Q: What does HSE06+D3(BJ) give for VS<sub>2</sub> (R3m) (-2.4% [1-100] uniaxial strain)?
A: The lowest zone-center optical phonon frequency (negative if imaginary) is 240.5 cm^-1.

Task: estimate the hybrid DFT (HSE06) result for NbBiO<sub>4</sub> (C2/c) (-2% equibiaxial strain in (001)).
Answer: lowest zone-center optical phonon frequency (negative if imaginary) 74.93 cm^-1

Q: What does PET-OMAD-S (machine-learned potential) give for YPd2Ag4 (I4/mmm)?
A: The lowest zone-center optical phonon frequency (negative if imaginary) is 61.41 cm^-1.

Q: What does hybrid DFT (HSE06) give for Nb3B2 (P4/mbm)?
A: The lowest zone-center optical phonon frequency (negative if imaginary) is 198.3 cm^-1.

Task: estimate the DFT (PBEsol) result for Cd<sub>3</sub>Mg<sub>2</sub>S<sub>3</sub>Te<sub>2</sub> (R3m) (-0.8% [11-20] uniaxial strain).
Answer: lowest zone-center optical phonon frequency (negative if imaginary) 23.00 cm^-1

Task: estimate the DFT (r2SCAN) result for Ga<sub>4</sub>B<sub>2</sub>As<sub>3</sub>Sb<sub>3</sub> (P3m1) (+1% equibiaxial strain in (0001)).
Answer: lowest zone-center optical phonon frequency (negative if imaginary) 35.50 cm^-1

Task: estimate the DFT (PBEsol) result for Sc<sub>2</sub>InYB<sub>2</sub>N<sub>6</sub> (Cm).
Answer: lowest zone-center optical phonon frequency (negative if imaginary) -221.2 cm^-1

Q: What does DFT (PBEsol) give for GaPtRhMn (F-43m)?
A: The lowest zone-center optical phonon frequency (negative if imaginary) is 136.6 cm^-1.

Q: What does PET-OMat-S (machine-learned potential) give for SnPt<sub>2</sub>HfCa (I-4m2) (in the unit cell of CaTiPt<sub>2</sub>Sn)?
A: The lowest zone-center optical phonon frequency (negative if imaginary) is 83.93 cm^-1.

Task: estimate the DFT (r2SCAN) result for CdMg2ZnSeTe3 (Amm2).
Answer: lowest zone-center optical phonon frequency (negative if imaginary) 30.98 cm^-1

Task: estimate the DFT (r2SCAN) result for Sn<sub>3</sub>GaIn<sub>2</sub>Zn<sub>2</sub>Sr<sub>2</sub> (C2).
Answer: lowest zone-center optical phonon frequency (negative if imaginary) 23.99 cm^-1

Q: What does DFT (r2SCAN) give for pyrochlore-type Sc<sub>2</sub>Si<sub>2</sub>O<sub>7</sub> (remark: doubtful: two programs disagree under PBEsol)?
A: The lowest zone-center optical phonon frequency (negative if imaginary) is -26.07 cm^-1.